Within DFT (r2SCAN), heavily magnesium-doped GaSb (F-43m, 1.1×10²¹ dopant atoms/cm³ on 6.25% of the gallium sites) (periodic array of neutral dopants, at the undoped r2SCAN+rVV10 lattice, no spin-orbit coupling) (remark: not checked against measurements) is found to have an energy of the conduction valley at L relative to the band edge (undoped host) of 0.195 eV, a change on doping in the energy of the conduction valley at L relative to the band edge of -0.046 eV, an energy of the conduction valley at 0.81 of the way from Γ to X relative to the band edge (undoped host) of 0.559 eV and a change on doping in the energy of the conduction valley at 0.81 of the way from Γ to X relative to the band edge of -0.067 eV.